GGA-PBEsol gives the band of the bend of SiH bonded to three Si (6 modes per cell) at the reacting site before the step Si-H* + Hf(NEtMe)4 → Si-Hf(NEtMe)3* + HNEtMe on H-saturated Si(100)-2×1 (two H per dimer, one on each Si) (1.2 nm² surface cell) (remark: not checked against measurements) an IR intensity per cell with the field normal to the surface of 0.6 km/mol.
GGA-PBEsol gives the band of the wag of SiH2 bonded to two O (mixed with the Si-O stretch of OH bonded to Si; one mode per cell) at the reacting site after the step O-SiH2I* + H2O → O-SiH2(OH)* + HI (earlier: SiH2I2 binds at O-H and loses I as HI) on alpha-cristobalite SiO<sub>2</sub> (101) surface carrying 4.9 × 10¹⁴ single silanols/cm² (1.6 nm² surface cell) (remark: not checked against measurements; the product may have lower forms) an IR intensity per cell with the field normal to the surface of 0.3 km/mol.
rev-vdW-DF2 gives the band of the bend of CH bonded to two C and Hf (mixed with the C-C stretch of CH bonded to two C and Hf; the highest in wavenumber of 5 such; one mode per cell) at the reacting site after the step N-H* + Hf(MeCp)2Me(OMe) → N-Hf(MeCp)2(OMe)* + CH4 on β-Si<sub>3</sub>N<sub>4</sub>(0001) with NH<sub>2</sub> and NH coverages of 6.0 and 6.0 nm⁻² (1.5 nm² surface cell) (remark: not checked against measurements; the product may have lower forms) an IR intensity per cell with the field normal to the surface of 0.6 km/mol.